Calculations on ZrSSe (#156) with optB88-vdW yield a lowest ω_opt(Γ) (< 0 if imaginary) of 112.7 cm^-1.
With PBEsol, we obtain for the beryllium zinc sulfide BeZnS₂ (#160) a lowest ω_opt(Γ) (< 0 if imaginary) of 110.0 cm^-1, an orientationally averaged electronic relative permittivity εr,∞ of 5.728 and a direction-averaged n(0) of 2.393.
Calculations on the lead cadmium selenide Pb₆CdSe₇ (#166) with MACE-MPA-0 (machine-learned potential) yield a lowest ω_opt(Γ) (< 0 if imaginary) of 21.42 cm^-1.
Calculations on zincblende copper monobromide ((001) in-plane biaxial strain of +3%, no out-of-plane cell relaxation) with rev-vdW-DF2 yield a lowest ω_opt(Γ) (< 0 if imaginary) of 101.6 cm^-1.